When NpNaRbBr6 [#163] is calculated with r2SCAN+U, the volume is 39.8 Å³ per atom.
We ran r2SCAN+rVV10 on ZrGe2F8 [#12] and found that its mean electron mass is 2.80 electron masses.
When GaMnCrTa [#216] is calculated with r2SCAN + SOC, the orbital moments (spins along a, Ta) is -0.045 μB and the orbital moments (spins along a, Cr) is -0.045 μB.
We ran r2SCAN + SOC on Ga2MnSrGe [#123] and found that its magnetic anisotropy constant is 0.088 MJ/m³ and its magnetic anisotropy energy is 0.058 meV per magnetic atom.
We ran r²SCAN on Ti3CTe [Cmcm] and found that its interband ε2 (0.5 eV) is 76, its interband ε2 (0.75 eV) is 55, its interband ε2 (1 eV) is 36, its interband ε2 (1.25 eV) is 26, its interband ε2 (1.5 eV) is 22 and its interband ε2 (2 eV) is 16.
We ran r²SCAN on Mn4SrS8 [#166] and found that its electrons per atom (filled shells, Mn 3d) is 5.2, its band centre from the Fermi level (filled shells, Mn 3d) is -3.89 eV, its electrons per atom (filled shells, S 3p) is 4.8 and its band centre from the Fermi level (filled shells, S 3p) is -3.64 eV.
We ran r²SCAN on Pd7W [#139] and found that its mean Bader charge (W) is 1.20 e and its mean Bader charge (Pd) is -0.17 e.
We ran r2SCAN+rVV10 on Cs3P2Cl9 [#164] and found that its energy of formation is -1.51 eV per atom.
We ran r²SCAN on Rh3RuZr4 [#139] and found that its mean Bader basin volume (Zr) is 13.4 Å³, its mean Bader basin volume (Ru) is 21.8 Å³ and its mean Bader basin volume (Rh) is 21.7 Å³.
When InCu2Sc2 [#127] is calculated with r²SCAN, the electrons per atom (filled shells, Sc 3d) is 1.9, the band centre from the Fermi level (filled shells, Sc 3d) is -1.84 eV, the electrons per atom (filled shells, Cu 3d) is 9.7, the band centre from the Fermi level (filled shells, Cu 3d) is -3.46 eV, the electrons per atom (filled shells, In 5s) is 1.2 and the band centre from the Fermi level (filled shells, In 5s) is -5.89 eV.
When Sc2Ba2Sb2P [#139] is calculated with r2SCAN+rVV10, the field gradient Vzz (Ba) is -8.02 ×10²¹ V/m², the field gradient's asymmetry (Ba) is 0.00, the quadrupole coupling size (Ba) is 45.8 MHz, the highest NQR line (Ba) is 22.9 MHz, the field gradient Vzz (Sc) is -8.47 ×10²¹ V/m² and the field gradient's asymmetry (Sc) is 0.24.
We ran r²SCAN on AgSbSe2F6 [#15] and found that its gap slope with pressure is -105 meV/GPa, its calculated gap slope with log volume is 1.62 eV, its calculated least direct gap slope with log volume is 1.63 eV and its hydrostatic bulk modulus is 15.4 GPa.